First-principles data

According to r2SCAN, F-43m ZnSe containing 6.9×10²⁰ cm⁻³ of N_Se defects (3.12% of Se sites) (periodically repeated neutral impurity with -43m point symmetry, at the pure host's r2SCAN lattice constants) (remark: not checked against measurements) has an interatomic distance from N averaged over its first nearest neighbors (1NN) of 1.970 Å, a displacement of the N atom from its ideal lattice site of 0.00 Å and an average bond length of the replaced host atom before doping of 2.454 Å.